DFT results

We ran GGA-PBEsol on MnFe₂Al₄ (space group R3̄m, rhombohedral) (remark: doubtful) and found that its average DOS within approximately ±0.4 eV of the Fermi level is 0.453 states/eV per atom and its largest atomic spin magnetic moment is 2.792 μ_B.
We ran r²SCAN on Nb6Cr5Ni (space group Immm) (-2.4% uniaxial strain along [001]) and found that its lattice parameter a is 4.438 Å, its b is 6.187 Å, its c-axis length is 12.73 Å, its calculated density is 8.325 g/cm3, its average nearest-neighbor distance ⟨dNN⟩ is 2.614 Å and its shortest bond length from Ni to its first coordination sphere is 2.657 Å.